trigonal Bi2Au2CaBa [P-3m1, No. 164], same cell size and shape as BaCaAu2Sb2 by DFT-LDA -> lowest optical phonon at the zone centre (negative if imaginary) 30.81 cm⁻¹
rhombohedral CsIBr6 [R-3m, No. 166], same cell size and shape as CsICl6 by HISS+SOC -> calculated band gap 1.30 eV